Calculated properties

Q: What does TASK give for a neutral Si vacancy in ordered Sn0.25Ge0.25Si0.5O2 (P-4, no. 81) (supercell size: 48 atoms)?
A: The net spin moment of the cell is 3.999 μB and the largest spin moment on one atom is 0.931 μB.

Task: estimate the r2SCAN meta-GGA result for the (010) surface of IrPTe (Pca21) (12.1 Å film).
Answer: electron affinity 4.35 eV

Q: What does HSE06 hybrid DFT give for the ordered Ge0.4Si0.6(001) surface (C2/c, no. 15) (12.4 Å layer with hydrogen surface passivation)?
A: The distance between the film's outermost nuclei other than H is 11.83 Å and the shortest distance between two atoms other than H is 2.333 Å.

Task: estimate the GGA-PBEsol result for the (10-11) surface of AlB2-type CrB2 (P6/mmm) (3.9 Å film).
Answer: net moment 0.24 μB per atom